## CdNiPt2 [C2/m], ε_biax = +1% in the (010) plane
DFT-LDA results
longest distance from Pt to its first shell of neighbours: 2.833 Å
strain normal to the (010) plane: -0.955 %